DFT results

Cd6 S3 Se2 Te1 in No. 156 ((0001) plane strained biaxially by -0.75%) was studied in PBE, where its lattice strain perpendicular to the (0001) planes equals 0.642 %.
Within r2SCAN, niobium iron antimonide (NbFeSb) in No. 216 (shear strain of +4.5% between the [001] and [110] directions) is found to have a mean nearest-neighbor separation of 2.510 angstrom, a shortest center-to-vertex distance in the Nb coordination polyhedron of 2.496 angstrom and a distance from niobium to the furthest atom in its first coordination sphere of 2.636 angstrom.
Bi1 Sb1 Se1 Te2 in No. 8 ((001) plane strained biaxially by +3%) was studied in PET-OMat-S+D3(BJ) (machine-learned potential), where its strain-induced change in total energy equals 8.042 meV per atom and its average in-plane stress (tensile positive) equals 1.264 GPa.
Within r2SCAN, a nanosheet of S4 Ta1 W1 (biaxial strain ε_∥ = +4.5%) (remark: without LO-TO splitting) is found to have a highest phonon wavenumber at q = 0 (without LO–TO splitting) of 395 cm-1.
Within optB88-vdW, Nb1 S4 W1 in No. 187 (in the unit cell of NbWSe₄) is found to have a N(E) within ~0.2 eV of E_F of 0.519 states/eV per atom.
MgHgI4 in P-4m2 (-1.5% biaxial strain in the (001) plane) was studied in PBE+D3(BJ) (remark: without LO-TO splitting), where its highest phonon wavenumber at q = 0 (without LO–TO splitting) equals 308 cm-1.
Within MACE-MPA-0 (machine-learned potential), hexagonal LaCl3 in P63/m (+3.6% biaxial strain in the (0001) plane) is found to have a strain-induced change in total energy of 7.832 meV per atom and an average in-plane stress (tensile positive) of 1.115 GPa.
Within PBE, ordered In₀.₅Ga₀.₅P₀.₅Sb₀.₅ in No. 25 (in the unit cell of InGaAsSb) is found to have a Voigt–Reuss–Hill shear modulus of 27.07 GPa, a Hill-averaged Young's modulus of 65.42 GPa, an isotropic Poisson ratio (VRH) of 0.208, a longitudinal sound velocity v_l (polycrystalline) of 3.958 km s⁻¹, a transverse elastic wave velocity in the polycrystal of 2.402 km s⁻¹ and a θ_D^el of 254.8 K.
Mg4 O8 Si1 Ti1 in No. 216 was studied in SCAN (remark: doubtful), where its conduction-band effective mass equals 3.74 m0.
Se3 Te1 in No. 123 (+1.6% strain along the [001] axis, no transverse cell relaxation) was studied in LDA, where its minimum optical phonon frequency ω_min at the Γ point (imaginary modes negative) equals 62.63 cm-1.
Within r²SCAN+rVV10, zircon thorium germanate (-3% strain along the [100] axis, no transverse cell relaxation) is found to have a calculated minimum vertical band gap of 4.842 eV.
Within PBE, ordered In₀.₅Ga₀.₂₅Al₀.₂₅As in No. 6 ((001) plane strained biaxially by +2%) is found to have an atomic volume of 27.2 Å^3/atom.
Within revPBE, ordered In₀.₅Ga₀.₅N in No. 123 is found to have an atomic volume of 11.9 Å^3/atom.
Within PBE, B1 Co1 Fe1 in No. 38 (+3% strain along the [100] axis, no transverse cell relaxation) is found to have a mean nearest-neighbor separation of 2.110 angstrom, a shortest center-to-vertex distance in the Fe coordination polyhedron of 2.151 angstrom and a distance from iron to the furthest atom in its first coordination sphere of 2.741 angstrom.
As measured, Na3Sb (P63/mmc) has a band gap of 1.1 eV (hexagonal, n-type photocathode). hexagonal sodium antimonide was studied in GW (G0W0@PBE), where its calculated E_gap equals 1.04 eV.
ordered MgSn₀.₅Si₀.₅As₂ in No. 82 was studied in SevenNet-0 (machine-learned potential), where its atomic volume equals 26.3 Å^3/atom.